Simulation summary

Formula	Space group	Functional	Remark	Net magnetic moment [μB/atom]
monoclinic Ra₂CoSi₂O₇	C2/c	r2SCAN+U	-	0.0
rhombohedral Bi₆NbO₁₂	R3̄	DFT-r2SCAN	-	0.0
tetragonal YBi₂Cu₂O₄Se₂	I4/mmm	r2SCAN+rVV10	-	0.0
rhombohedral Ag₂GeTeO₆	R3	DFT-r2SCAN	-	0.0
tetragonal TiTaSi	I4/mmm	DFT-r2SCAN	-	0.0
orthorhombic Ti₃WMo₂B₄	Amm2	DFT-r2SCAN	-	0.0
cubic CoZrF6	Fm-3m	DFT-r2SCAN	-	0.0
tetragonal Pm₃Nb₂N₆	I4/mmm	DFT-r2SCAN	4f moments left out	0.0
orthorhombic YNiH₃	Cmcm	DFT-r2SCAN	-	0.2
double perovskite Sr₂DyRuO₆	-	r2SCAN+rVV10	4f moments left out	0.0
triclinic MnSb₄O₁₂	P1	DFT-HSE06	-	0.0
hexagonal Ti₆SiN₄	P6₃/mmc	DFT-r2SCAN	the magnetic order is undecided	0.1
monoclinic Zn₃Te₂S	Cc	r2SCAN+rVV10	-	0.0
orthorhombic K₂FeO₄	Pnma	r2SCANh	-	0.0
orthorhombic AgMg₂AlSe₄	Pmn2₁	r2SCAN+rVV10	-	0.0
rhombohedral NaInSe₂	R3̄m	DFT-r2SCAN	-	0.0